Computed values

Heusler MgNi2In [Fm-3m], (111) surface, no spin / PBEsol / γ_surf 1.57 J/m^2
H2 O2 Sr1 [Pnma, orthorhombic], (201)-oriented surface / r2SCAN+rVV10 / γ_surf 0.45 J/m^2
Ag6 F12 Mn1 [R3̄, rhombohedral], (011̄2)-oriented surface / r²SCAN / γ_surf 0.34 J/m^2
Bi1 P2 S6 Tl1 [P2₁, monoclinic], (102̄)-oriented surface / r2SCAN+rVV10 / γ_surf 0.29 J/m^2